According to HSE06 on r2SCAN geometries, an O atom (bonded to 3 In and 1 Ga; 3.01 Å from the defect) at an O vacancy holding two H (charge +2; as one H on metal and a hydroxyl; the missing O was bonded to 1 In, 1 Ga and 2 Zn; nearest metals Ga at 1.8 Å, In at 2.1 Å, Zn at 2.4 Å, Zn at 2.5 Å and In at 3.5 Å) in amorphous InGaZnO4 quenched at 270 K/ps (remark: such values missed their lab check; a learned potential made the glass) has a quadrupole coupling C_Q of ¹⁷O of 3.07 MHz.